Calculated properties

With revPBE, we obtain for YCoNi₄ (space group Cmmm, No. 65) (remark: doubtful: it includes the strain energy of another functional's geometry) an energy relative to the composition-weighted average of YNi₅ and YCo₅ in their P6/mmm forms of 8.760 meV/atom.